r²SCAN predicts that Ta_Sc in Sc2Rh5B2Ge in #127 (site fraction 1/8) (remark: doubtful) has a ΔE_sub of 1.95 eV.
MACE-MPA-0 (machine-learned potential) gives Zn substituting for Nb (12-fold site) in Nb3B2 in P4/mbm (1 in 18) a ΔE_sub of 1.21 eV.
SG4 gives Pb_Bi in Sr5Ga5Bi in #187 (site fraction 1/4) (remark: doubtful: it includes the strain energy of another functional's geometry) a ΔE_sub of 0.56 eV.
AM05 gives Fe_Au (next to 9 Au and 3 Sn) in Au5Sn in #155 (site fraction 1/20) (remark: doubtful: it includes the strain energy of another functional's geometry) a ΔE_sub of 0.89 eV.
r²SCAN predicts that Ta substituting for Sn in D019 Ti3Sn in P63/mmc (1 in 6) has a ΔE_sub of 1.74 eV.
PET-OMat-S (machine-learned potential) predicts that Y_Hf in HfZr2Ru3 in #123 (site fraction 1/4) has a ΔE_sub of 0.97 eV.
HSE06 gives Mo substituting for Nb in Ta2NbSb in P42/mmc (1 in 8) (remark: doubtful: it includes the strain energy of another functional's geometry) a ΔE_sub of 0.38 eV.
HSE06 predicts that P_O in hexagonal ZrO (site fraction 1/18) has a ΔE_sub of 5.37 eV.